Calculated properties

[r2SCAN] CaNi5AlGa (space group #63): formation energy from the elements = -0.20 eV/atom
[SevenNet-0 (machine-learned potential)] CdHg3Zn4Se8 (space group P3m1): formation energy from the elements = -0.49 eV/atom
[SevenNet-l3i5 (machine-learned potential)] PtNi2Sn4 (space group #166): formation energy from the elements = -0.32 eV/atom
[r2SCAN] MgCo2BiO6 (space group #146): formation energy from the elements = -1.52 eV/atom
[r2SCAN] La2Fe2Al2C (space group #12): formation energy from the elements = -0.20 eV/atom
[PBEsol] PdGaCl6 (space group #2): formation energy from the elements = -0.68 eV/atom
[PET-OMat-S (machine-learned potential)] Ba5Ga (space group #123): formation energy from the elements = -0.12 eV/atom
[MS-PBEl] ordered Ba0.5Sr0.5Pb2 (space group #10) (remark: doubtful: it includes the strain energy of another functional's geometry): formation energy from the elements = -0.49 eV/atom
[PET-OMat-S (machine-learned potential)] Nb9S8 (space group P1): formation energy from the elements = -0.89 eV/atom
[SevenNet-l3i5+D3(BJ) (machine-learned potential)] In4GaAlN6 (space group #143): formation energy from the elements = -0.34 eV/atom
[r2SCAN] Ni4Ag5 (space group #139): formation energy from the elements = 0.24 eV/atom
[SevenNet-0 (machine-learned potential)] carbon diselenide (space group #205) (remark: doubtful: it includes the strain energy of another functional's geometry): formation energy from the elements = 0.66 eV/atom